a Si dangling bond (backed by two Si and one O) with added OH near the interface of HfO2/SiO2 on Si(001), 0.5 Å into the Si from interface 4, the lower (001) face of Si against SiO2
functional: DFT-HSE06
remark: one site in one model; the site was built around H, so may be tight; a lower structure may be missing; not checked against measurements
binding energy (positive if bound) relative to a free OH radical, charge 0 before and after: 5.17 eV
E<sub>b</sub>(OH) relative to the isolated OH radical, E<sub>b</sub> > 0 if bound, E<sub>F</sub> = E<sub>V</sub> of Si: 4.93 eV
binding energy relative to an isolated OH radical (positive if bound), E<sub>F</sub> at the middle of the Si gap: 5.17 eV
energy to remove the bound OH as a free radical, with E<sub>F</sub> at the CBM of Si: 5.14 eV

In dangling bond (backed by two P and one O) with added OH near the interface of Al2O3 on In-terminated InP(001), 0.4 Å into the InP from interface 1, its upper cation-terminated (001) face against Al<sub>2</sub>O<sub>3</sub>
functional: DFT-r2SCAN
remark: one site in one model; the site was built around H, so may be tight; a lower structure may be missing; the passivant also bonds to other atoms; not checked against measurements
binding energy (positive if bound) relative to a free OH radical, charge 0 before and after: 4.15 eV
OH dissociation energy to the free OH radical, Fermi level at the conduction-band edge of InP: 4.15 eV

Si dangling bond (backed by two C and one N) with added OH near the interface of nitrided SiO2 on 4H-SiC(11-20), 4H-SiC side, 0.7 Å from interface no. 1
functional: DFT-HSE06
remark: one site in one model; the site was built around H, so may be tight; a lower structure may be missing; its depth differs with its charge; not checked against measurements
binding energy (positive if bound) relative to a free OH radical, charge 0 before and after: 5.50 eV
binding energy (positive if bound) relative to a free OH radical (Fermi level at the VBM of 4H-SiC): 4.11 eV
binding energy (positive if bound) relative to a free OH radical (Fermi level at mid-gap of 4H-SiC): 5.50 eV
binding energy (positive if bound) relative to a free OH radical (Fermi level at the CBM of 4H-SiC): 5.12 eV